DFT results

With rev-vdW-DF2, we obtain for the band of the Hf-N stretch of NH2 bonded to Hf (one mode per cell) at the reacting site before the step N-HfCl2(NH2)* + NH3 → N-HfCl(NH2)2* + HCl (earlier: HfCl4 binds at N-H and loses Cl as HCl, then NH3 replaces the grafted group's Cl with NH2, releasing HCl) on β-phase Si3N4 (0001) surface with areal densities of 6.0 NH2/nm² and 6.0 NH/nm² (A_cell = 1.5 nm²) a mean length of the bonds involved in the stretch of 2.119 angstrom.
With PBEsol, we obtain for the band of the antisymmetric C-H stretch of CH3 bonded to O (2 modes per cell) at the reacting site after the step O-H* + Hf(MeCp)2Me(OMe) → O-Hf(MeCp)Me(OMe)* + MeCpH on (101)-oriented alpha-cristobalite SiO2 with 4.9 Q3 Si-OH surface sites per nm² (A_cell = 1.6 nm²) (remark: the product may have lower forms) a mean length of the bonds involved in the stretch of 1.105 angstrom.
With r2SCAN+rVV10, we obtain for the band of the antisymmetric C-H stretch of CH3 bonded to N (the lower in wavenumber of 2 such; one mode per cell) at the reacting site after the step SiMe3(NMe2) → SiMe3* + NMe2* on pristine InP(110) (A_cell = 1.5 nm²) (remark: the product may have lower forms) a mean length of the bonds involved in the stretch of 1.104 angstrom and a longitudinal Cartesian force constant between the bonded atoms of 26.5 eV/Å².
Calculations on the band of the antisymmetric Pt-O stretch of O bonded to three Pt (2 modes per cell) at the reacting site after the step RuO4 → RuO3* + O* on bare Pt(111) (1.1 nm² cell) with r2SCAN+rVV10 (remark: the product may have lower forms) yield a mean length of the bonds involved in the stretch of 2.033 angstrom and a longitudinal Cartesian force constant between the bonded atoms of 8.2 eV/Å².
With r2SCAN+rVV10, we obtain for the band of the Ga-O stretch of O bonded to Ga and Si (mixed with the symmetric Si-C stretch of CH3 bonded to Si; Si-O stretch of O bonded to Ga and Si; one mode per cell) at the reacting site before the step O-H* + O-SiMe2(NMe2)* → (O)2SiMe2* + HNMe2 (earlier: SiMe2(NMe2)2 binds at O-H and loses NMe2 as HNMe2) on amorphous InGaZnO4 slab bearing 6.9 OH per square nanometer of surface (A_cell = 1.2 nm²) (remark: one small patch, and a learned potential made the glass) a mean length of the bonds involved in the stretch of 1.801 angstrom, a longitudinal Cartesian force constant between the bonded atoms of 16.8 eV/Å² and a relative weight of the specified vibration in the band of 39 %.
With rev-vdW-DF2, we obtain for the band of the Hf-Cl stretch of Cl bonded to Hf (mixed with the motion of the slab's own bonds; the lower in wavenumber of 2 such; 2 modes per cell) at the reacting site before the step HfCl3* → HfCl2* + Cl* (earlier: HfCl4 dissociates at its bond to Cl) on Si(100)-p(2×2) (clean, buckled dimers) (A_cell = 1.2 nm²) a mean length of the bonds involved in the stretch of 2.370 angstrom.
With PBEsol, we obtain for the band of the symmetric Ru-N stretch of N bonded to two C and two Ru (mixed with the motion of the slab's own bonds; one mode per cell) at the reacting site after the step SiMe3* → SiMe2* + Me* (earlier: SiMe3(NMe2) dissociates at its bond to NMe2) on bare Ru(0001) surface (A_cell = 1.0 nm²) (remark: the product may have lower forms) a mean length of the bonds involved in the stretch of 2.122 angstrom.
Calculations on the band of the Al-O stretch of OH bonded to Al (mixed with the bend of OH bonded to Al; motion of the slab's own bonds; 4 modes per cell) at the reacting site before the step O-H* + HfCl4 → O-HfCl3* + HCl on AlN(10-10) with 1 ML OH atop surface Al and 1 ML H atop surface N (one per site) (A_cell = 0.9 nm²) with rev-vdW-DF2 yield a mean length of the bonds involved in the stretch of 1.752 angstrom.
With r2SCAN+rVV10, we obtain for the band of the antisymmetric Mo-O stretch of O bonded to Ir and Mo (one mode per cell) at the reacting site before the step MoO2Cl* → MoO2* + Cl* (earlier: MoO2Cl2 dissociates at its bond to Cl) on bare Ir(111) surface (A_cell = 1.0 nm²) a mean length of the bonds involved in the stretch of 1.770 angstrom and a longitudinal Cartesian force constant between the bonded atoms of 30.4 eV/Å².
Calculations on the band of the C-H stretch of CH2 bonded to C and three Mo (the higher in wavenumber of 2 such; one mode per cell) at the reacting site after the step Et* → CH2=CH2* + H* (earlier: Et is adsorbed alone) on bare Mo(110) (1.1 nm² cell) with rev-vdW-DF2 (remark: the product may have lower forms) yield a mean length of the bonds involved in the stretch of 1.106 angstrom.
With r2SCAN+rVV10, we obtain for the band of the O-H stretch of hydrogen-bonded OH bonded to two Al (the higher in wavenumber of 2 such; 3 modes per cell) at the reacting site after the step O-H* + Si(nPr)Cl3 → O-Si(nPr)Cl2* + HCl on hydroxylated α-Al2O3(0001) (15.3 bridging OH/nm²) (A_cell = 1.4 nm²) (remark: the product may have lower forms) a mean length of the bonds involved in the stretch of 0.961 angstrom, a longitudinal Cartesian force constant between the bonded atoms of 48.0 eV/Å² and a r(H···Cl/O) hydrogen bond of 2.14 angstrom.
With rev-vdW-DF2, we obtain for the band of the symmetric C-H stretch of CH3 bonded to Si (3 modes per cell) at the reacting site after the step SiMe3(NMe2) → SiMe3* + NMe2* on bare Au(111) surface (A_cell = 1.2 nm²) (remark: the real surface's full reconstruction is left out; the product may have lower forms) a mean length of the bonds involved in the stretch of 1.105 angstrom.
With PBEsol, we obtain for the band of the symmetric In-C stretch of CH3 bonded to In (one mode per cell) at the reacting site after the step O-H* + InMe3 → O-InMe2* + CH4 on HfO2(-111) (monoclinic, hydroxylated, terminal OH 2.3/nm², bridging OH 2.3/nm²) (A_cell = 1.3 nm²) (remark: another conformer than in r2SCAN+rVV10; the product may have lower forms) a mean length of the bonds involved in the stretch of 2.145 angstrom.
With r2SCAN+rVV10, we obtain for the band of the Ga-O stretch of O bonded to Ga and Si (mixed with the Si-O stretch of O bonded to Ga and Si; one mode per cell) at the reacting site after the step O-H* + SiMe3(NMe2) → O-SiMe3* + HNMe2 on GaAs(110) with 1 ML OH atop surface Ga and 1 ML H atop surface As (one per site) (A_cell = 1.4 nm²) (remark: the product may have lower forms) a mean length of the bonds involved in the stretch of 1.809 angstrom, a longitudinal Cartesian force constant between the bonded atoms of 17.0 eV/Å² and a relative weight of the specified vibration in the band of 55 %.
Calculations on the band of the Mo-Cl stretch of Cl bonded to Mo (one mode per cell) at the reacting site after the step MoO2Cl2 → MoOCl2* + O* on bare Al(111) surface (A_cell = 1.1 nm²) with rev-vdW-DF2 (remark: the product may have lower forms) yield a mean length of the bonds involved in the stretch of 2.390 angstrom.
With r2SCAN+rVV10, we obtain for the band of the antisymmetric C-H stretch of CH3 bonded to C (the lower in wavenumber of 2 such; 2 modes per cell) at the reacting site after the step Ru(dmbd)(CO)3 → Ru(dmbd)(CO)2* + CO* (dmbd = 2,3-dimethylbutadiene) on bare W(110) surface (A_cell = 1.1 nm²) (remark: the product may have lower forms) a mean length of the bonds involved in the stretch of 1.095 angstrom and a longitudinal Cartesian force constant between the bonded atoms of 29.1 eV/Å².